Simulation summary

Compound & Symmetry & System & experimental value & Functional & Remark & Formation energy per atom [eV/atom] \\
\hline
PbSi4C5 & R3m & - & - & WC & doubtful: it includes the strain energy of another functional's geometry & 0.26 \\
Ti2Fe4PbC & R-3m & - & - & PET-OMat-S (machine-learned potential) & - & 0.31 \\
Pb₂HfSnO₆ & #123 & - & - & DFT-PBEsol & - & -2.02 \\
InAgO & #67 & - & - & DFT (LDA) & - & -0.43 \\
GaTiO₃ & #221 & - & - & DFT-PBE & - & -1.92 \\
HfZrTi2N4 & Cmme & - & - & DFT (r2SCAN) & - & -1.95 \\
Nb₂SSe₂Te & #156 & - & - & DFT-PBE & doubtful: it includes the strain energy of another functional's geometry & -0.77 \\
cesium manganese chloride & #166 & - & formation enthalpy -228.8 kcal/mol (CsMnCl3-I, rhombohedral, 298 K, solution calorimetry) & DFT-PBEsol & not the ground state & -1.51 \\
AlB7N8 & Cm & - & - & PET-OMAD-S+D3(BJ) (machine-learned potential) & - & -1.19 \\
Y₄As₂S₃ & #187 & - & - & DFT-PBEsol & - & -1.67 \\
InSn₂ & #3 & - & - & PET-MAD-S 1.6 (machine-learned potential) & - & 0.09 \\
BaTiO₂S & #123 & - & - & DFT-PBEsol & - & -2.45 \\
HfZrCSe & #160 & - & - & DFT-PBE & doubtful: it includes the strain energy of another functional's geometry & -1.15 \\
GePb2C3 & P3m1 & - & - & r2SCAN+rVV10 & doubtful: it includes the strain energy of another functional's geometry & 1.39 \\
ScIn3O6 & R32 & R32 order with 38% unlike pairs & - & TPSS & doubtful: it includes the strain energy of another functional's geometry & -2.10 \\
MgSb₂TiS₆ & #146 & - & - & DFT-PBEsol & - & -0.79 \\
La₄Ti₃O₁₂ & #148 & - & - & SevenNet-l3i5 (machine-learned potential) & - & -3.35 \\
TiReS₂Se₂ & #156 & - & - & DFT-PBEsol & doubtful: it includes the strain energy of another functional's geometry & -0.72 \\
Ir₄NiSi₁₀ & #87 & - & - & DFT-PBEsol & - & -0.55 \\
LiZnF3 & Pnma & - & - & DFT (LDA) & - & -2.82 \\
Ge₄ScBi₃Te₁₀ & #6 & - & - & LAK & doubtful: it includes the strain energy of another functional's geometry & -0.17 \\
MgGeSi₂N₄ & #82 & - & - & DFT (LDA) & - & -0.94 \\
Fe₂CoCu & #65 & - & - & TPSS & doubtful: it includes the strain energy of another functional's geometry & 0.08 \\
ScBiO₃ & #155 & - & - & DFT-PBE & doubtful: it includes the strain energy of another functional's geometry & -2.28 \\
InGaAs₂ & #123 & - & - & LAK & doubtful: it includes the strain energy of another functional's geometry & 0.28 \\
Ba2MnAs2O9 & P21/m & - & - & PBE+U & - & -2.36 \\
In₂SbAs & #216 & - & - & PBE+D3(BJ) & doubtful: it includes the strain energy of another functional's geometry & -0.08 \\
Ti₂CrC₂N & #107 & - & - & PET-OMat-S (machine-learned potential) & - & -0.81 \\
Zr₃S₂Se₂Te₂ & #12 & - & - & PET-MAD-S 1.6 (machine-learned potential) & doubtful: it includes the strain energy of another functional's geometry & -1.48 \\
MgZnO₂ & #26 & - & - & DFT (LDA) & - & -2.38 \\
PtAg₄ & #229 & - & - & DFT-PBEsol & - & 0.52 \\
Hf₂ZrSiO₈ & #25 & - & - & AM05 & doubtful: it includes the strain energy of another functional's geometry & -3.13 \\